{"formula": "beta-Ga2O3", "sg": "C2/m", "case": "Ca on Ga's site next to Fe on Ga's site, charge +1, spin 3/2, on the Ga site with 6 O at a mean 2.00 Å and the Ga site with 6 O at a mean 2.00 Å, about C1 symmetry, nucleus: O with 1 Fe at 1.83 Å and 2 Ga at 1.90 to 2.02 Å, 1.83 Å from the atom with the most spin", "xc": "r²SCAN on HSE06 geometries", "remark": "the ground state is unsure", "¹⁷O quadrupole coupling constant [MHz]": -5.52, "spin-up minus spin-down electron count in the atom's Voronoi cell [electrons]": 0.092}